Calculated properties

S at the Σ17 (530)[001] symmetric tilt grain boundary in bcc Mo, interstitial, 1.15 solute atoms per nm² by PBEsol + Landauer transport (remark: the same calculation in r2SCAN missed its lab check on pure metals' clean boundaries; may not be converged) => specific resistance added to the clean boundary's -0.006 fΩ m², specific resistance 0.804 fΩ m², mean electron reflection probability 49.9 %, Landauer conductance per area 0.6199 ×10¹⁵ S/m²
W solute at the Σ9 (221)[1$\bar{1}$0] STGB in fcc Cu, occupying Cu lattice sites, 5.21 solutes per nm² by LAK + Landauer transport (remark: the same calculation in r2SCAN missed its lab check on pure metals' clean boundaries; may not be converged) => specific resistance added to the clean boundary's 0.856 fΩ m², specific resistance 1.11 fΩ m², mean electron reflection probability 55.8 %, Landauer conductance per area 0.5029 ×10¹⁵ S/m²
interstitial oxygen at an asymmetric 86° grain boundary in hexagonal close-packed ruthenium, boundary planes (8 $\bar{9}$ 1 5)/(4 $\bar{3}$ $\bar{1}$ $\bar{1}$5), MLFF-screened site, rank 120 out of 143 counting from the most stable, areal solute concentration 0.97 atoms/nm² by PBEsol + Landauer transport (remark: the same calculation in r2SCAN missed its lab check on pure metals' clean boundaries; the solute changed the boundary's structure) => specific resistance added to the clean boundary's 0.039 fΩ m², specific resistance 0.855 fΩ m², mean electron reflection probability (incident from the (8 -9 1 5) grain) 55.4 %, mean electron reflection probability (incident from the (4 -3 -1 -15) grain) 61.1 %, Landauer conductance per area 0.6815 ×10¹⁵ S/m²
Sc at the Σ11 [1$\bar{1}$0] symmetric tilt grain boundary with (113) boundary plane in fcc Ir, occupying Ir lattice sites, 2.72 solutes per nm² by r²SCAN + Landauer transport (remark: this method missed its lab check on pure metals' clean boundaries; may not be converged) => specific resistance added to the clean boundary's 0.256 fΩ m², specific resistance 0.541 fΩ m², mean electron reflection probability 52.4 %, Landauer conductance per area 0.9695 ×10¹⁵ S/m²
interstitially C-doped Σ5 (210)[001] symmetric tilt GB in CsCl-type RuAl, solute coverage of 0.84 nm⁻² by LAK + Landauer transport (remark: the same calculation in r2SCAN missed its lab check on pure metals' clean boundaries; may not be converged) => specific resistance added to the clean boundary's 0.2 fΩ m², specific resistance 2.15 fΩ m², mean electron reflection probability 74.1 %, Landauer conductance per area 0.3443 ×10¹⁵ S/m²
phosphorus at a Σ7 (321)[$\bar{1}$11] symmetrical tilt grain boundary in face-centered cubic rhodium, interstitial solute, N/A = 3.7 nm⁻² by r²SCAN + Landauer transport (remark: this method missed its lab check on pure metals' clean boundaries; may not be converged) => specific resistance added to the clean boundary's -0.010 fΩ m², specific resistance 0.493 fΩ m², mean electron reflection probability 53.3 %, Landauer conductance per area 1.080 ×10¹⁵ S/m²